DFT results

Calculations on an O atom (bonded to 2 In, 1 Ga and 1 Zn; 3.42 Å from the defect) at an O vacancy (charge 0; the missing O was bonded to 1 Ga and 2 Zn; nearest metals Ga at 1.4 Å, Zn at 1.8 Å, Zn at 1.9 Å, Ga at 2.9 Å and Ga at 3.0 Å) in amorphous phase of InGaZnO4 (3 K/ps quench) with LAK on r2SCAN geometries (remark: such values missed their lab check; a learned potential made the glass) yield a nuclear quadrupole coupling constant C_Q of ¹⁷O of 1.59 MHz.